{"compound": "(100) Hf₂Ga₂Al surface", "space_group": "Fdd2", "system": "7.0 Å film", "method": "DFT-PBEsol", "workfunction [eV]": 4.09}
{"compound": "YSi₂", "system": "slab model of the (101̄1) surface, about 8 Å thick, with Ga for the outermost Si", "method": "N12", "workfunction [eV]": 3.77}
{"compound": "(101̄1) Ni₂AuIn₄ surface", "space_group": "R3̄m", "system": "10.7 Å film", "method": "DFT-PBEsol", "workfunction [eV]": 4.05}
{"compound": "PdAu2Cu2Zn2", "space_group": "C2/m", "system": "(001) surface, 6.3 Å film", "method": "DFT-r2SCAN", "workfunction [eV]": 4.70}
{"compound": "(101̄0) Au₃Ag₃Ga surface", "space_group": "P6₃/m", "system": "13.1 Å film", "method": "DFT-r2SCAN", "workfunction [eV]": 4.59}
{"compound": "(101̄1) PtAg surface", "space_group": "R3̄m", "system": "7.2 Å film", "method": "DFT-HSE06", "workfunction [eV]": 4.85}
{"compound": "Sr2Ni3", "system": "(100) film, about 8 Å thick, with Eu for the outermost Sr", "method": "DFT-PBEsol", "workfunction [eV]": 3.12}
{"compound": "BaMgAg2In", "space_group": "I-4m2", "system": "(100) surface, 6.8 Å film", "method": "r2SCAN+SOC", "workfunction [eV]": 3.20}
{"compound": "Mg4Rh2PtAu", "space_group": "R-3m", "system": "(10-10) surface, 6.4 Å film", "method": "DFT-PBEsol", "workfunction [eV]": 4.12}
{"compound": "ZrTiB4", "space_group": "P6/mmm", "system": "(11-20) surface, 6.2 Å film", "method": "DFT-PBEsol", "workfunction [eV]": 4.30}
{"compound": "(0001) Ti₃Nb₂Al₂ surface", "space_group": "R3̄m", "system": "6.7 Å film", "method": "DFT-HSE06", "workfunction [eV]": 3.15}
{"compound": "(112̄0) MgCu₂In surface", "space_group": "P6₃/mmc", "system": "10.9 Å film", "method": "DFT-HSE06", "remark": "doubtful", "workfunction [eV]": 4.48}
{"compound": "(100) SrRhSn surface", "space_group": "P4/nmm", "system": "11.2 Å film", "method": "HSEsol", "workfunction [eV]": 3.17}
{"compound": "(112̄0) VFeSb surface", "space_group": "P6₃/mmc", "system": "8.7 Å film", "method": "r2SCAN+rVV10", "remark": "doubtful: the result may owe much to the strain of another method's geometry", "workfunction [eV]": 4.41}
{"compound": "ScRhPtIn", "space_group": "I-4m2", "system": "(100) surface, 12.8 Å film", "method": "optB88-vdW", "workfunction [eV]": 4.21}
{"compound": "(101̄0) AuGa surface", "space_group": "P6₃/mmc", "system": "10.0 Å film", "method": "r2SCAN+SOC", "workfunction [eV]": 4.29}